Simulation summary

* N_O defect in melt-quenched amorphous InGaZnO4 (quench rate: 270 K/ps): DFT (r2SCAN) (remark: a learned potential made the glass; not checked against measurements, and a related check on crystals missed; the sites that gave a value needn't be typical) standard deviation over sites of the reaction energy of filling the O vacancy (from ½N2, charge 0 when empty and -1 when filled, Fermi level at the conduction band minimum) 0.53 eV, standard deviation over sites of the reaction energy of filling the O vacancy (from ½N2, charge +2 when empty and -1 when filled, Fermi level at the conduction band minimum) 0.86 eV